{"compound": "Au2 Cu2 Pd1 Zn2", "system": "(001)-oriented film, about 12 Å thick (on the ordered crystal's own axes), with Ag for the outermost Au", "method": "HSE06 hybrid DFT", "remark": "doubtful", "vacuum work function [eV]": 3.74}